When gaseous P(OEt)3 (name: triethoxyphosphine) is calculated with binary-encounter-Bethe (BEB) theory on G0W0 levels//ωB97X-D3(BJ) (remark: not checked against measurements), the total electron ionization cross section at 10 eV is 0.119 Å², the total electron ionization cross section at 12 eV is 0.651 Å², the total electron ionization cross section at 15 eV is 2.81 Å², the total electron ionization cross section at 20 eV is 8.22 Å², the total electron ionization cross section at 30 eV is 16.6 Å² and the total electron ionization cross section at 50 eV is 24.0 Å².